Simulation summary

Calculations on a freestanding (111)-oriented HfO2 thin film 4 cation layers thick, cut from the ferroelectric orthorhombic Pca2_1 phase (polar along c, added OH⁻/H⁺ ion pairs at 1 per 45 Å² cell, anion on the positive face and cation on the negative) with r2SCAN+rVV10 (remark: not checked against measurements) yield a σ_surf along the 7.11 Å cell vector (tension-positive convention) of 5.47 N/m, an in-plane surface stress normal to the 7.11 Å lattice vector (positive = tensile) of 2.99 N/m and an absolute shear surface stress along the 7.11 Å lattice vector of 0.08 N/m.